Calculated properties

Within r2SCAN+U, Fe₇(HPO₄)₄(PO₄)₂ (P-1, triclinic) is found to have an electron density-of-states effective mass of 13 mₑ, a CB effective density of states at 300 K of 1.1e+21 per cm³, a splitting between the lowest CB and the next like-spin CB of 0.18 eV, a separation between Ec↑ and Ec↓ of 0.14 eV, a valence-band density-of-states effective mass of 18 mₑ and an effective density of states at the valence band edge at 300 K of 2e+21 per cm³.
Within r2SCAN+rVV10, RbNdIn₂I₆ (R3, rhombohedral) is found to have an electron density-of-states effective mass of 4.9 mₑ, a CB effective density of states at 300 K of 2.7e+20 per cm³, an energy of the next conduction band above the lowest one of 0.00 eV, an effective mass (holes) of 0.84 mₑ, a valence-band density-of-states effective mass of 0.80 mₑ and an effective density of states at the valence band edge at 300 K of 1.8e+19 per cm³.
Within r2SCAN+U, spinel MnRh₂O₄ is found to have an electron density-of-states effective mass of 1.4 mₑ, a CB effective density of states at 300 K of 4.1e+19 per cm³, a splitting between the lowest CB and the next like-spin CB of 0.41 eV, an effective mass (holes) of 4.5 mₑ, a valence-band density-of-states effective mass of 17 mₑ and an effective density of states at the valence band edge at 300 K of 1.8e+21 per cm³.
CaMgTe₂ (Pmmn, orthorhombic) was studied in r2SCAN+rVV10, where its electron density-of-states effective mass equals 0.74 mₑ, its CB effective density of states at 300 K equals 1.6e+19 per cm³, its energy of the next conduction band above the lowest one equals 0.00 eV, its effective mass (holes) equals 0.58 mₑ, its valence-band density-of-states effective mass equals 0.59 mₑ and its effective density of states at the valence band edge at 300 K equals 1.1e+19 per cm³.
Within r2SCAN, La₂WO₆ (C2/c, monoclinic) is found to have an electron density-of-states effective mass of 6.3 mₑ, a CB effective density of states at 300 K of 4e+20 per cm³, an energy of the next conduction band above the lowest one of 0.00 eV, an effective mass (holes) of 3.4 mₑ, a valence-band density-of-states effective mass of 5.7 mₑ and an effective density of states at the valence band edge at 300 K of 3.4e+20 per cm³.
Within r2SCAN+U, Mg11Mn2O13 (Immm) is found to have an electron density-of-states effective mass of 0.38 mₑ, a CB effective density of states at 300 K of 5.8e+18 per cm³, a splitting between the lowest CB and the next like-spin CB of 0.39 eV, an effective mass (holes) of 2.6 mₑ, a valence-band density-of-states effective mass of 6.8 mₑ and an effective density of states at the valence band edge at 300 K of 4.5e+20 per cm³.
Within r2SCAN+U, SrCaMn(PO₄)₂ (P-1, triclinic) is found to have an electron density-of-states effective mass of 0.55 mₑ, a CB effective density of states at 300 K of 1e+19 per cm³, a splitting between the lowest CB and the next like-spin CB of 0.49 eV, a valence-band density-of-states effective mass of 15 mₑ, an effective density of states at the valence band edge at 300 K of 1.5e+21 per cm³ and a valence-band separation Ev1 − Ev2 within the VBM spin channel of 0.02 eV.
Within r2SCAN+rVV10, Rb4U3PuS12 (Im-3m) is found to have an electron density-of-states effective mass of 9.6 mₑ, a CB effective density of states at 300 K of 7.4e+20 per cm³, a splitting between the lowest CB and the next like-spin CB of 0.00 eV, an effective mass (holes) of 0.81 mₑ, a valence-band density-of-states effective mass of 3.1 mₑ and an effective density of states at the valence band edge at 300 K of 1.4e+20 per cm³.
Within r2SCAN+U, Ca₂NiCoSi₄O₁₂ (C2, monoclinic) is found to have an electron density-of-states effective mass of 25 mₑ, a CB effective density of states at 300 K of 3.1e+21 per cm³, a splitting between the lowest CB and the next like-spin CB of 0.30 eV, a valence-band density-of-states effective mass of 18 mₑ, an effective density of states at the valence band edge at 300 K of 1.9e+21 per cm³ and a valence-band separation Ev1 − Ev2 within the VBM spin channel of 0.03 eV.
Within r2SCAN, KNpF5 (C2/c) is found to have an electron density-of-states effective mass of 41 mₑ, a CB effective density of states at 300 K of 6.5e+21 per cm³, a splitting between the lowest CB and the next like-spin CB of 0.06 eV, a valence-band density-of-states effective mass of 38 mₑ, an effective density of states at the valence band edge at 300 K of 5.8e+21 per cm³ and a valence-band separation Ev1 − Ev2 within the VBM spin channel of 0.19 eV.
layered perovskite Nd₂Ti₂O₇ was studied in r2SCAN, where its electron density-of-states effective mass equals 2.8 mₑ, its CB effective density of states at 300 K equals 1.2e+20 per cm³, its energy of the next conduction band above the lowest one equals 0.11 eV, its effective mass (holes) equals 3.1 mₑ, its valence-band density-of-states effective mass equals 3.4 mₑ and its effective density of states at the valence band edge at 300 K equals 1.6e+20 per cm³.
Within r2SCAN+rVV10, C5H14Cl2N2O3Pt (P-1) is found to have an electron density-of-states effective mass of 10 mₑ, a CB effective density of states at 300 K of 8e+20 per cm³, an energy of the next conduction band above the lowest one of 0.54 eV, an effective mass (holes) of 13 mₑ, a valence-band density-of-states effective mass of 12 mₑ and an effective density of states at the valence band edge at 300 K of 1.1e+21 per cm³.
Within r2SCAN+rVV10, Rb3LaTm2S6 (C2/m) is found to have an electron density-of-states effective mass of 1.3 mₑ, a CB effective density of states at 300 K of 3.8e+19 per cm³, an energy of the next conduction band above the lowest one of 0.42 eV, an effective mass (holes) of 1.1 mₑ, a valence-band density-of-states effective mass of 1.9 mₑ and an effective density of states at the valence band edge at 300 K of 6.8e+19 per cm³.
Within r2SCAN, Na₂Bi(AsO₄)(CO₃) (P2₁/m, monoclinic) is found to have an electron density-of-states effective mass of 2.3 mₑ, a CB effective density of states at 300 K of 8.7e+19 per cm³, an energy of the next conduction band above the lowest one of 0.00 eV, an effective mass (holes) of 1.7 mₑ, a valence-band density-of-states effective mass of 5.8 mₑ and an effective density of states at the valence band edge at 300 K of 3.5e+20 per cm³.
α-Gd₂S₃ was studied in r2SCAN, where its electron density-of-states effective mass equals 0.43 mₑ, its CB effective density of states at 300 K equals 7e+18 per cm³, its splitting between the lowest CB and the next like-spin CB equals 0.48 eV, its effective mass (holes) equals 1.1 mₑ, its valence-band density-of-states effective mass equals 1.6 mₑ and its effective density of states at the valence band edge at 300 K equals 5.1e+19 per cm³.
Mn2GeSe4 (I-4) was studied in r2SCAN+rVV10, where its electron density-of-states effective mass equals 0.75 mₑ, its CB effective density of states at 300 K equals 1.6e+19 per cm³, its splitting between the lowest CB and the next like-spin CB equals 1.00 eV, its separation between Ec↑ and Ec↓ equals 0.03 eV, its effective mass (holes) equals 0.99 mₑ and its valence-band density-of-states effective mass equals 2.6 mₑ.
NbBr₄ (C2/m, monoclinic) was studied in r2SCAN+rVV10, where its electron density-of-states effective mass equals 2.2 mₑ, its CB effective density of states at 300 K equals 8.2e+19 per cm³, its energy of the next conduction band above the lowest one equals 0.38 eV, its effective mass (holes) equals 16 mₑ, its valence-band density-of-states effective mass equals 19 mₑ and its effective density of states at the valence band edge at 300 K equals 2.2e+21 per cm³.
Within r2SCAN, SrSn(PO₄)₂ (C2/m, monoclinic) is found to have an electron density-of-states effective mass of 0.66 mₑ, a CB effective density of states at 300 K of 1.4e+19 per cm³, an energy of the next conduction band above the lowest one of 2.44 eV, an effective mass (holes) of 2.3 mₑ, a valence-band density-of-states effective mass of 3.3 mₑ and an effective density of states at the valence band edge at 300 K of 1.5e+20 per cm³.
Ba₂Ta₂O₇ (C2/m, monoclinic) was studied in r2SCAN, where its electron density-of-states effective mass equals 0.55 mₑ, its CB effective density of states at 300 K equals 1e+19 per cm³, its energy of the next conduction band above the lowest one equals 0.76 eV, its effective mass (holes) equals 3.9 mₑ, its valence-band density-of-states effective mass equals 5.6 mₑ and its effective density of states at the valence band edge at 300 K equals 3.3e+20 per cm³.
Within r2SCAN+U, Rb₃CoO₃ (P6₃/m, hexagonal) is found to have an electron density-of-states effective mass of 0.35 mₑ, a CB effective density of states at 300 K of 5.3e+18 per cm³, a splitting between the lowest CB and the next like-spin CB of 2.14 eV, a separation between Ec↑ and Ec↓ of 0.20 eV, an effective mass (holes) of 13 mₑ and a valence-band density-of-states effective mass of 19 mₑ.
Rb2OsO2F4 (C2/m) was studied in r2SCAN, where its electron density-of-states effective mass equals 11 mₑ, its CB effective density of states at 300 K equals 9.2e+20 per cm³, its energy of the next conduction band above the lowest one equals 0.07 eV, its effective mass (holes) equals 16 mₑ, its valence-band density-of-states effective mass equals 26 mₑ and its effective density of states at the valence band edge at 300 K equals 3.4e+21 per cm³.
Within r2SCAN, AgBO₂ (I-42d, tetragonal) is found to have an electron density-of-states effective mass of 0.49 mₑ, a CB effective density of states at 300 K of 8.5e+18 per cm³, an effective mass (holes) of 3.3 mₑ, a valence-band density-of-states effective mass of 9.8 mₑ, an effective density of states at the valence band edge at 300 K of 7.7e+20 per cm³ and an energy separation between the two highest valence bands of 0.00 eV.
1M-K₃Co(CN)₆ was studied in r2SCAN, where its electron density-of-states effective mass equals 20 mₑ, its CB effective density of states at 300 K equals 2.3e+21 per cm³, its energy of the next conduction band above the lowest one equals 0.00 eV, its effective mass (holes) equals 14 mₑ, its valence-band density-of-states effective mass equals 14 mₑ and its effective density of states at the valence band edge at 300 K equals 1.3e+21 per cm³.
Within r2SCAN+U, Sr₄MoO₆ (C2/c, monoclinic) is found to have an electron density-of-states effective mass of 13 mₑ, a CB effective density of states at 300 K of 1.2e+21 per cm³, a splitting between the lowest CB and the next like-spin CB of 0.00 eV, an effective mass (holes) of 7.0 mₑ, a valence-band density-of-states effective mass of 9.1 mₑ and an effective density of states at the valence band edge at 300 K of 6.8e+20 per cm³.